[DFT-r2SCAN] BaAu2Al2 (I4/mmm, no. 139): density of states at the Fermi level with spin-orbit coupling = 0.58 per eV per atom